CdTiN2 in I-42d; MACE-MPA-0 (machine-learned potential); volume: 14 Å³ per atom